Calculated properties

compound  symmetry  functional  mean atomic volume [Å^3/atom]
tetragonal Sr2Mn2ZnPb3  I4mm, no. 107  GGA-PBEsol  27.4
cubic NbP  Fm-3m, no. 225  PET-OMAD-S (machine-learned potential)  15.9